Calculations on LaRhSe3 (space group No. 62) (temperature: 600, carriers: electrons, doping: 19) with r2SCAN meta-GGA yield an AMSET electron mobility along the second-best axis at 600 K of 13 cm²/(V s), a relative contribution of polar optical phonons to electron scattering in the pure crystal at 600 K of 98 %, a 1/τ_POP (electrons, pure crystal, 600 K) of 129.4 per ps, an AMSET-calculated mobility at 600 K for an electron concentration of 10¹⁹ cm⁻³ of 15 cm²/(V s), an electron conductivity σ_n at 600 K (10¹⁹ electrons/cm³, AMSET) of 31 S/cm and an AMSET-calculated best-axis power factor (PF) at 600 K, maximized over electron concentration of 37.4 μW/(cm K²).